{"formula": "Zn2AgCo", "sg": "P4/mmm, no. 123", "xc": "r2SCAN meta-GGA", "computed band gap [eV]": 0.0}
{"formula": "ZnBe3Se4", "sg": "P-43m, no. 215", "xc": "r2SCAN meta-GGA", "computed band gap [eV]": 3.2}
{"formula": "α-cristobalite-like carbon dioxide", "xc": "HSE06@PBE", "computed band gap [eV]": 9.0}
{"formula": "Pd2Ni2Si3Ge", "sg": "Pm, no. 6", "case": "in the Pt2Pd2Si3Ge lattice", "xc": "DFT-LDA", "computed band gap [eV]": 0.0}